crystal & system & theory & remark & result \\
\hline
bare molybdenum (Mo(110)) versus amorphous HfO$_2$ with F at 6.7 per nm² & initial uptake of MoO2Cl2 with no inhibitor, precursor at 10 Pa & transition-state theory on r2SCAN+rVV10 (no better than guessing on published processes) & this method missed its lab check on sticking probabilities; first steps on ideal surfaces, not a film's selectivity; one patch of a glass that a learned potential made; the slab has a lower form; this approach missed its lab check on selectivity; uptake on Mo(110) may be too high & log10 of the uptake rate on Mo(110) over that on fluorinated HfO2 (250 °C) 0.2 \\
bare amorphous Al$_2$O$_3$ substrate & reaction Mo(PhEt)2 → Mo(PhEt)* + PhEt (Mo(PhEt)2 = bis(ethylbenzene)molybdenum), 1.11 nm² cell & r2SCAN+rVV10 & this method missed its lab check on barriers; a lower path may exist; crowded by its periodic images; from a constrained structure, not a true saddle; includes a rearrangement of the surface; one patch of a glass that a learned potential made & activation barrier (from the adsorbed state) 1.32 eV \\
bare TiN(100) & MoCl5 adsorbed on a full inhibitor layer of CF3C2H4SH (bound by CF3C2H4SH → C3H4SF3* + ½ H2; 5.6 per nm²), 1.78 nm² cell & rev-vdW-DF2//r2SCAN+rVV10 & not checked against measurements & molecular adsorption energy (negative if bound) -0.29 eV \\
pristine W(110) & (tert-butyl)(dimethylamino)dimethylsilane adsorbed, 1.13 nm² cell & transition-state theory on rev-vdW-DF2//r2SCAN+rVV10 & this method missed its lab check on desorption & Arrhenius activation energy of molecular desorption (250 °C) 0.91 eV; log10 of the rate constant of molecular desorption in s⁻¹ (150 °C) 9.1; log10 of the rate constant of molecular desorption in s⁻¹ (250 °C) 11.2; log10 of the rate constant of molecular desorption in s⁻¹ (350 °C) 12.6 \\
amorphous SiO$_2$ with 4.1 OH per nm², functionalized through O-H* + Ru(cymene)(chd) → O-Ru(cymene)(chd·H)*, chd = cyclohexadiene & reaction Ru(cymene)(chd·H)* + H2 → RuH(cymene)* + chd·H2, 1.45 nm² cell & r2SCAN+rVV10 & a structure isn't fully relaxed; one patch of a glass that a learned potential made; the precursor's own reaction is doubtful; the slab has a lower form & Bader charge of the reacting Ru atom at the transition state 0.86 e; Bader charge of the reacting C atom at the transition state -0.12 e \\
wurtzite CoO(0001) with 5.7 bridging OH per nm² (a model of native cobalt oxide) & reaction Ru(EtCp)2 → C14H17Ru* + H* (by C-H scission, and then H2O leaves to the gas; Ru(EtCp)2 = bis(ethylcyclopentadienyl)ruthenium) at a full inhibitor layer of (dimethylamino)trimethylsilane (bound by SiMe3(NMe2) + H* → SiC3H9* + C2H7N; 2.8 per nm²), 1.40 nm² cell, gas at 10 Pa & transition-state theory on rev-vdW-DF2//r2SCAN+rVV10 & not checked against measurements; from a constrained structure, not a true saddle; the highest top is that of the by-product's leaving; the true top may be higher; this method nearly closes the oxide's gap; with estimated vibrations & log10 of the net rate per site in s⁻¹, ignoring competing reactions (150 °C) -28.6; log10 of the net rate per site in s⁻¹, ignoring competing reactions (250 °C) -23.4; log10 of the net rate per site in s⁻¹, ignoring competing reactions (350 °C) -19.8 \\
amorphous MoO3 with 4.1 OH per nm² (a model of molybdenum's native oxide), carrying the product of O-H* + MoO2(acac)2 → O-MoO2(acac)* + Hacac & H2 adsorbed, 1.46 nm² cell, gas at 10 Pa & transition-state theory on optB88-vdW//r2SCAN+rVV10 & not checked against measurements; one patch of a glass that a learned potential made; the precursor's own reaction is doubtful & log10 of the equilibrium fractional coverage by the intact molecule, ignoring reactions (250 °C) -6.8 \\
AlN(0001), with NH2 on three in four of the top Al atoms and NH3 on the rest, carrying the product of Ru(chd)(CO)3 → Ru(chd)(CO)2* + CO & reaction Ru(chd)(CO)2* + H2 → Ru(chd)(CO)2(H2) (which leaves the surface), 1.00 nm² cell & HSE06-D3(BJ)//r2SCAN+rVV10 & not checked against measurements; the polar slab has an unscreened field; the surface rearranged as it relaxed & reaction energy (from the separated reactants to the separated products) -0.32 eV \\
clean c-TaN(100), distorted & tetrakis(dimethylamido)hafnium adsorbed on a full inhibitor layer of aniline (bound by aniline → C6H6N* + ½ H2; 3.9 per nm²), 1.54 nm² cell, gas at 10 Pa & transition-state theory on rev-vdW-DF2//r2SCAN+rVV10 & not checked against measurements; its electronic state is in doubt; the ideal slab's distortion is peculiar to this cell; with estimated vibrations & log10 of the equilibrium fractional coverage by the intact molecule, ignoring reactions (250 °C) -9.8 \\
pristine Ru(0001) & reaction Co(iPr-amd)2 → C16H33CoN4* + H* (by C-H scission; Co(iPr-amd)2 = bis(N,N'-diisopropylacetamidinato)cobalt), 1.57 nm² cell, gas at 10 Pa & transition-state theory on rev-vdW-DF2//r2SCAN+rVV10 & this method missed its lab check on sticking probabilities; the adsorbed molecule has a nearly broken bond & Arrhenius activation energy of the reaction from the adsorbed state (250 °C) 0.32 eV; log10 of the rate constant of the reaction from the adsorbed state in s⁻¹ (250 °C) 9.9 \\
amorphous HfO2 with 6.7 OH per nm² & reaction Ge2H6 → GeH3* + GeH3*, 1.19 nm² cell & r2SCAN+rVV10 & not checked against measurements; one patch of a glass that a learned potential made & reaction energy (from the separated reactants to the adsorbed products, with the surface annealed) -0.02 eV \\
pristine Mo(110) & Mo(CO)6 adsorbed on a full inhibitor layer of iodoethane (bound by EtI → C2H5* + I*; 2.6 per nm²), 1.54 nm² cell & transition-state theory on optB88-vdW//r2SCAN+rVV10 & not checked against measurements; it binds more strongly between the inhibitors; the inhibitors move aside, over an unknown barrier; with estimated vibrations & log10 of the rate constant of molecular desorption in s⁻¹ (150 °C) 11.7 \\
Cu2O(100) with 5.6 bridging OH per nm² (a model of copper's native oxide), carrying the product of O-H* + Mo(MeCp)(CO)2(NO) → O-Mo(CO)2(NO)* + MeCpH & reaction Mo(CO)2(NO)* + H2 → MoH(CO)2(NO)* + H* (with that H on an atom that held the fragment), 1.43 nm² cell, gas at 10 Pa & transition-state theory on r2SCAN+rVV10 & not checked against measurements & Arrhenius activation energy of the reaction from the adsorbed state (250 °C) 0.98 eV; log10 of the prefactor of the reaction from the adsorbed state in s⁻¹ (250 °C) 12.7; log10 of the rate constant of the reaction from the adsorbed state in s⁻¹ (250 °C) 3.3; log10 of the reverse rate constant in s⁻¹ (250 °C) 1.0; log10 of the forward rate per site in s⁻¹, ignoring the reverse reaction (250 °C) -6.8 \\
disordered RuO2 layer on Ru(0001), with 3.8 OH per nm² (a model of ruthenium's native oxide) & reaction O-H* + Hf(NEtMe)4 → O-Hf(NEtMe)3* + HNEtMe (Hf(NEtMe)4 = tetrakis(ethylmethylamido)hafnium), 1.57 nm² cell, gas at 10 Pa & transition-state theory on r2SCAN+rVV10 & this method missed its lab check on sticking probabilities; a lower path may exist; a lower, reacted state exists; a structure isn't fully relaxed; assumes that the by-product leaves before the product settles; includes a change of the surface's moments; includes a rearrangement of the surface; one patch of a glass that a learned potential made; with estimated vibrations & Arrhenius activation energy of the reaction from the adsorbed state (250 °C) 0.32 eV; log10 of the prefactor of the reaction from the adsorbed state in s⁻¹ (250 °C) 12.7; log10 of the rate constant of the reaction from the adsorbed state in s⁻¹ (250 °C) 9.6; log10 of the forward rate per site in s⁻¹, ignoring the reverse reaction (250 °C) 4.1 \\
hydroxylated monoclinic ZrO$_2$($\bar{1}$11) with 4.5 bridging OH nm⁻² & reaction [C2H5O]* + MoCl5 → Cl* + [C2H5O]MoCl4 at a full inhibitor layer of ethanol (bound by EtOH + OH* → C2H5O* + H2O; 4.5 per nm²), 1.33 nm² cell, gas at 10 Pa & transition-state theory on HSE06-D3(BJ)//r2SCAN+rVV10 & not checked against measurements; in the adsorbed product the ligand only bridges to the surface; with estimated vibrations & Arrhenius activation energy of desorption of the gaseous product (400 °C) 1.57 eV; log10 of the rate constant of desorption of the gaseous product in s⁻¹ (400 °C) 7.5 \\
NH$_2$/H-terminated Si(100)-(2×1) (one of each per dimer, all NH$_2$ on the same side of the dimer row) & MoCl5 adsorbed, 1.18 nm² cell & transition-state theory on HSE06-D3(BJ)//r2SCAN+rVV10 & not checked against measurements; includes a rearrangement of the surface; the adsorbed molecule has a nearly broken bond & Arrhenius activation energy of molecular desorption (250 °C) 2.88 eV; log10 of the rate constant of molecular desorption in s⁻¹ (150 °C) -16.5; log10 of the rate constant of molecular desorption in s⁻¹ (250 °C) -10.0; log10 of the rate constant of molecular desorption in s⁻¹ (350 °C) -5.5; log10 of the rate constant of molecular desorption in s⁻¹ (450 °C) -2.3 \\
bare Cu(111) & reaction [C6H6N]* + TiI4 → I* + [C6H6N]TiI3 at a full inhibitor layer of aniline (bound by aniline → C6H6N* + ½ H2; 5.4 per nm²), 1.48 nm² cell, gas at 10 Pa & transition-state theory on optB88-vdW//r2SCAN+rVV10 & not checked against measurements; a lower path may exist; from a constrained structure, not a true saddle; the final products' energy is unknown; with estimated vibrations & log10 of the net rate per site in s⁻¹, ignoring competing reactions (250 °C) -56.9; log10 of the net rate per site in s⁻¹, ignoring competing reactions (400 °C) -44.4; log10 of the net rate per site in s⁻¹, ignoring competing reactions (550 °C) -36.4 \\
(2×1)-reconstructed Si$_{0.5}$Ge$_{0.5}$(100) with each dimer atom capped by one H & reaction Si-H* + GeCl4 → Si-GeCl3* + HCl, 1.22 nm² cell & optB88-vdW//r2SCAN+rVV10 & r2SCAN+rVV10 missed its lab check on barriers; one random arrangement of the alloy; other bonds change too & activation barrier (from the adsorbed state) 1.45 eV; transition-state energy (relative to the separated reactants) 0.98 eV \\
amorphous Si$_3$N$_4$ with surface densities of 4.3 NH$_2$ and 4.3 NH per nm² & reaction N-H* + MoCl5 → N-MoCl4* + HCl at a full inhibitor layer of phenol (bound by phenol → C6H5O* + H*; 1.7 per nm²), 1.16 nm² cell, gas at 10 Pa & transition-state theory on optB88-vdW//r2SCAN+rVV10 & not checked against measurements; its edge-sharing tetrahedra may be unusually reactive; one patch of a glass that a learned potential made; the slab has a lower form; with estimated vibrations & log10 of the net rate per site in s⁻¹, ignoring competing reactions (250 °C) 3.3; log10 of the net rate per site in s⁻¹, ignoring competing reactions (400 °C) 3.0; log10 of the net rate per site in s⁻¹, ignoring competing reactions (550 °C) 2.1 \\
Ge(100)-(2×1), with one H on each dimer atom & reaction Ge-H* + aniline → Ge-NHPh* + H2, 1.28 nm² cell, gas at 10 Pa & transition-state theory on optB88-vdW//r2SCAN+rVV10 & r2SCAN+rVV10 missed its lab check on sticking probabilities; a lower path may exist; with estimated vibrations & Arrhenius activation energy of the reaction from the adsorbed state (250 °C) 1.85 eV; log10 of the rate constant of the reaction from the adsorbed state in s⁻¹ (250 °C) -6.4; log10 of the reverse rate constant in s⁻¹ (250 °C) -2.8; log10 of the reaction probability per collision (250 °C) -18.9 \\